Computed values

crystal, space group, functional, result
Nb3B2As, P6_3/mmc, r²SCAN, Bader volume averaged over Nb sites 12.9 Å³; Bader volume averaged over B sites 12.6 Å³; Bader volume averaged over As sites 20.1 Å³
Cs2GaVCl6, Fm-3m, HSE, max abs(m) in V atomic spheres 1.77 Bohr magnetons